| crystal | case | method | remark | result |
|---|---|---|---|---|
| the reaction SiCl3OCH3* → SiCl2OCH3* + Cl* on Si-terminated ZrSi2(021) (axes c < a < b) | - | rev-vdW-DF2 | not checked against measurements; an adsorbed state has a lower form, perhaps behind a barrier | ΔE of reaction with adsorbates at infinite separation -1.87 eV |
| bare NiSi(010), in the setting Pnma, whose b is the shortest axis | recoil ejection of Si from the surface, kick 25° from the outward normal at a random open azimuth to the Si atom, which has 4 Si-Ni and 1 Si-Si bonds to the surface and lies 0.01 Å below the highest atom, 1.13 nm² cell at 0 K | r2SCAN meta-GGA | not checked against measurements | energy cost of removing a neutral silicon atom with all atomic positions fixed 6.17 eV |
| antipolar orthorhombic (Pbca) HfO2 with Al on 12.5% of the cation sites, Si on 6.25% of the cation sites and compensating vacancies on 3.12% of the O sites | stress-free, one quasi-random Hf26Al4Si2O62 cell | r2SCAN+rVV10 | - | mean qB(Al) 2.60 e; mean qB(Hf) 2.72 e; mean qB(Si) 3.30 e; mean qB(O) -1.42 e |
| hydroxylated (101) face of α-cristobalite SiO₂ with 4.9 OH nm⁻² present as single silanols | band of the symmetric Ru-C stretch of C bonded to O and Ru (mixed with the skeletal bend at CH bonded to two C and Ru; skeletal bend at C bonded to O and Ru; one mode per cell) at the reacting site after the step Ru(chd)(CO)3 → Ru(chd)(CO)2* + CO (chd = 1,3-cyclohexadiene), simulation cell of 1.6 nm² | DFT (PBEsol) | not checked against measurements; the product may have lower forms | surface-normal component of the infrared intensity per cell 2.0 km/mol |